Q: What does MEAM (force field) give for Fe5CoNi4 intermetallic in P4/mmm?
A: The volume is 11.5 Å³/atom.

Task: estimate the DFT-HSE06 result for a neutral La antisite on the Al site (site 1 of 4) in SrLa3Al8 intermetallic in Cm (pure-element reservoirs, 36-atom supercell) (remark: doubtful: it includes the strain energy of another functional's geometry).
Answer: formation energy E_f 1.77 eV

Task: estimate the HISS result for the (110) surface of PdNi4 in I4/mmm (9.0 Å film).
Answer: E_vac − EF 4.49 eV

Task: estimate the r²SCAN+rVV10 result for the (101) surface of Ta2Nb2Mn intermetallic in I4/mmm (12.4 Å thick layer).
Answer: γ_surf 3.18 J m⁻²